First-principles data

Nb<sub>5</sub>Cu<sub>2</sub> (I4/mmm)
functional: r2SCAN meta-GGA
volume: 16 Å³ per atom